C$_{6}$FI$_{2}$N$_{3}$O$_{6}$ in C2, pressurized to 1 GPa by HSE06+D3 => volume 15.4 Å³ per atom
Bi$_{3}$SbSe$_{2}$Te$_{4}$ in Pm by r²SCAN+D3(BJ) => lattice constant a 7.412 Å, lattice constant b 4.274 Å, lattice constant c 10.55 Å, density 7.244 g/cm³, mean distance to the nearest neighbour 3.012 Å, β of the conventional cell 103.5 °
TiIrCuIn in F$\bar{4}$3m, lattice parameters set to ZrIrCuIn values by PET-OMat-S (machine-learned potential) => bulk modulus 103 GPa
MnCu4Hg5 in P4/mmm, -2.4% biaxial strain in the (001) plane by PBEsol => volume 16.0 Å³ per atom